| Compound | Case | Method | Remark | ⁴⁷Ti quadrupolar coupling constant [MHz] | Atomic spin population (Voronoi partitioning) [electrons] |
|---|---|---|---|---|---|
| anatase (TiO2) | substitutional F on the O site neighboring substitutional N on the O site, charge +1, spin 1/2, about Cs symmetry, nucleus: Ti with 4 O at 1.81 to 1.98 Å, 1 N at 2.05 Å and 1 F at 2.12 Å, 2.05 Å from the atom with the most spin | r2SCAN on HSE06 geometries | this charge is never the stable one | 30.2 | 0.006 |